DFT results

NbVN2 [P-6m2] | DFT (PBEsol) | mean atomic volume 9.4 Å3/atom